DFT results

compound	space group	method	formation enthalpy [eV per atom]	experiment
uranyl chloride	No. 62	r2SCAN meta-GGA	-2.62	formation enthalpy -1243.6 kJ/mol, or -2.5778 eV/atom (single crystal, 298.15 K, solution calorimetry)